Calculated properties

compound; system; method; remark; lg of the uptake rate on TiN(100) relative to that on SiO2, at 150 °C; lg of the uptake rate on TiN(100) relative to that on SiO2, at 250 °C; lg of the uptake rate on TiN(100) relative to that on SiO2, at 350 °C
clean TiN(100) vs. a-SiO2 with 4.1 OH/nm²; "initial uptake of bis(tert-butylimido)bis(dimethylamido)molybdenum after the inhibitor acetylacetone (enol) (100 Pa; a layer with a one-molecule gap in each cell wherever it stays), 10 Pa precursor partial pressure"; transition-state theory on r2SCAN+rVV10 (no better than guessing on published processes); "this method missed its lab check on sticking probabilities; first steps on ideal surfaces, not a film's selectivity; one patch of a glass that a learned potential made; the slab has a lower form; this approach missed its lab check on selectivity; uptake on SiO2 may be too high; uptake on TiN(100) is rough"; -30.8; -27.1; -24.5